Calculated properties

1. Nb4Ti (space group I4/m, tetragonal), at 3 GPa: PBEsol V/N 17 Å³/atom
2. KTlCdSnTe4 (space group I222): sX-LDA calculated electronic band gap 1.4 eV
3. ZrTiPd2Si4 (space group Pm), +0.75% biaxial strain in the (001) plane: r2SCAN+rVV10 calculated electronic band gap 0.0 eV
4. AlAs6Ga3In2 (space group C222, orthorhombic), under biaxial strain of +3% in the (001) plane, other dimensions fixed: PBEsol average in-plane stress (tensile positive) 3.689 GPa